Formula & Symmetry & Case & Method & Remark & Result \\
\hline
CdO & Fm$\bar{3}$m, No. 225 & substitutional Pd impurity at the Cd site, substituted fraction x = 1/16 & N12 & doubtful: the average over energy may be far from the value at the Fermi level itself, and can even change the other way & density of states within about 0.4 eV of the Fermi level 0.183 states/eV per atom \\
MoWTaTi & F$\bar{4}$3m, No. 216 & substitutional Cr impurity at the Mo site, substituted fraction x = 1/8 & r2SCAN meta-GGA & - & substitution energy 0.27 eV \\